Calculated properties

compound & system & functional & remark & result \\
\hline
clean Ru(0001) surface & reaction [CO2]H* + RuO4 → [CO2]ORuO2(OH)* at a full inhibitor layer of HCOOH (bound by HCOOH → CHO2* + ½ H2; 7.6 per nm²), 1.57 nm² cell & r2SCAN+rVV10 & - & Bader charge of the reacting C atom at the transition state 1.65 e; Bader charge of the reacting H atom at the transition state 0.32 e \\
clean Mo(110) surface & reaction Mo(CO)6 → Mo(CO)5* + CO* at a full inhibitor layer of hexafluoroacetylacetone (enol) (bound by Hhfac → C5HO2F6* + ½ H2; 2.6 per nm²), less one molecule per cell,, 1.54 nm² cell & r2SCAN+rVV10 & - & Bader charge of the reacting C atom at the transition state 0.21 e \\
clean Cu(111) surface & reaction Hacac → C5H7O2* + H* (by C-H scission; Hacac = acetylacetone (enol)), 0.88 nm² cell & r2SCAN+rVV10 & - & Bader charge of the reacting C atom at the transition state -0.14 e; Bader charge of the reacting H atom at the transition state -0.10 e \\
amorphous Si3N4 with 4.3 NH2 and 4.3 NH per nm² & reaction [C4H10O3Si]H* + RuO4 → [C4H10O3Si]ORuO2(OH)* at a full inhibitor layer of butyltrihydroxysilane (bound by Si(nBu)(OH)3 + NH2* → SiC4H11O3* + NH3; 3.4 per nm²), less one molecule per cell,, 1.16 nm² cell & r2SCAN+rVV10 & one patch of a glass that a learned potential made; the reference layer relaxed to a lower form; the slab has a lower form & Bader charge of the reacting C atom at the transition state -0.07 e; Bader charge of the reacting H atom at the transition state 0.37 e \\
bare W(110) & reaction Ru(tmm)(CO)3 → C7H5O3Ru* + H* (by C-H scission; Ru(tmm)(CO)3 = tricarbonyl(trimethylenemethane)ruthenium) at a full inhibitor layer of ethanol (bound by EtOH → C2H5O* + ½ H2; 6.7 per nm²), less one molecule per cell,, 1.48 nm² cell & r2SCAN+rVV10 & other bonds change too; the inhibitors move aside, over an unknown barrier; the reference layer relaxed to a lower form & Bader charge of the reacting C atom at the transition state -0.80 e; Bader charge of the reacting H atom at the transition state -0.14 e \\
TiN(111) covered by a complete O layer continuing the N sublattice, with H on one third of the O atoms & reaction butanal → C4H7O* + H* (by C-H scission), 0.93 nm² cell & r2SCAN+rVV10 & - & Bader charge of the reacting C atom at the transition state 1.10 e; Bader charge of the reacting H atom at the transition state 0.48 e \\
clean Pt(111) surface & reaction EtOH → C2H5O* + H* (by C-H scission; EtOH = ethanol), 1.07 nm² cell & r2SCAN+rVV10 & its electronic state is in doubt & Bader charge of the reacting C atom at the transition state 0.60 e; Bader charge of the reacting H atom at the transition state 0.03 e \\
otherwise H-covered diamond(001)-2×1 & reaction H(g) + CH3* → CH2* + H2(g) (abstraction by a radical) at a surface C atom, a neighbouring C bears H, 1.01 nm² cell & r2SCAN+rVV10 & - & Bader charge of the reacting C atom at the transition state -0.07 e \\
low-cristobalite SiO2(101) with 4.9 single silanol groups per square nanometre & reaction O-SiMe2(NMe2)* + H → O-SiMe(NMe2)(CH2)* + H2 (hydrogen abstraction by a radical; following O-H* + SiMe2(NMe2)2 → O-SiMe2(NMe2)* + HNMe2; the grafted Si is bonded to one O of the surface), 1.63 nm² cell & r2SCAN+rVV10 & - & Bader charge of the reacting C atom at the transition state -0.83 e \\
amorphous MoO3 with 4.1 × 10¹⁴ OH/cm² (model of Mo native oxide) & reaction O-[C6H11]* + MoO2Cl2 → O-MoOCl2(O[C6H11])* at a full inhibitor layer of 3-hexyne (bound by hexyne + H* → C6H11*; 2.7 per nm²), 1.46 nm² cell & r2SCAN+rVV10 & one patch of a glass that a learned potential made & Bader charge of the reacting C atom at the transition state 0.80 e; Bader charge of the reacting Mo atom at the transition state 2.58 e \\
clean Co(0001) surface & reaction Ru(tmm)(CO)3 → C7H5O3Ru* + H* (by C-H scission; Ru(tmm)(CO)3 = tricarbonyl(trimethylenemethane)ruthenium) at a full inhibitor layer of ethanol (bound by EtOH → C2H5O* + ½ H2; 5.4 per nm²), less one molecule per cell,, 1.47 nm² cell & r2SCAN+rVV10 & the inhibitors move aside, over an unknown barrier; the reference layer relaxed to a lower form & Bader charge of the reacting C atom at the transition state -0.44 e; Bader charge of the reacting H atom at the transition state -0.10 e \\
4H-polytype SiC, (000-1) surface with bilayer steps, remaining dangling bonds terminated by H & reaction SiHCl3(g) → SiCl3* + H* (dissociative adsorption; SiCl3 goes to the C atom and H to the Si atom) at an atom of a step's edge and a top atom bonded to it (bare Si and bare C), 2.62 nm² cell & r2SCAN+rVV10 & - & Bader charge of the reacting C atom at the transition state -2.71 e; Bader charge of the reacting H atom at the transition state -0.68 e \\
bare WC(0001), ending in W & reaction Ru(EtCp)2 → C14H17Ru* + H* (by C-H scission; Ru(EtCp)2 = bis(ethylcyclopentadienyl)ruthenium), 0.88 nm² cell & r2SCAN+rVV10 & crowded by its periodic images & Bader charge of the reacting C atom at the transition state -0.54 e; Bader charge of the reacting H atom at the transition state -0.10 e \\
(10-10) surface of AlN with one NH2 group on each outermost aluminum atom and one hydrogen atom on each outermost nitrogen atom & reaction N-AlMe(OiPr)* + N → N-Al(OiPr)(CH2)* + NH (hydrogen abstraction by a radical; following N-H* + AlMe2(OiPr) → N-AlMe(OiPr)* + CH4; the grafted Al is bonded to one N and one NH2 of the surface), 0.93 nm² cell & r2SCAN+rVV10 & charges from the smooth valence density & Bader charge of the reacting C atom at the transition state -0.81 e; Bader charge of the reacting H atom at the transition state 0.29 e; Bader charge of the reacting N atom at the transition state -0.32 e \\
hydroxylated beta-Ga2O3 (010) surface with 5.8 terminal and 5.8 bridging OH groups per square nanometre & reaction O-GaMe2* + O → O-GaMe(CH2)* + OH (hydrogen abstraction by a radical; following O-H* + GaMe3 → O-GaMe2* + CH4; the grafted Ga is bonded to one O and one OH of the surface), 1.37 nm² cell & r2SCAN+rVV10 & - & Bader charge of the reacting C atom at the transition state -0.50 e; Bader charge of the reacting H atom at the transition state 0.26 e; Bader charge of the reacting O atom at the transition state -0.40 e \\
(10-10) surface of GaN with one NH2 group on each outermost gallium atom and one hydrogen atom on each outermost nitrogen atom & reaction N-GaMe2* + NH2 → N-GaMe(CH2)* + NH3 (hydrogen abstraction by a radical; following N-H* + GaMe3 → N-GaMe2* + CH4; the grafted Ga is bonded to one N and one NH2 of the surface), 0.99 nm² cell & r2SCAN+rVV10 & charges from the smooth valence density & Bader charge of the reacting C atom at the transition state -0.48 e; Bader charge of the reacting H atom at the transition state 0.21 e; Bader charge of the reacting N atom at the transition state -1.00 e \\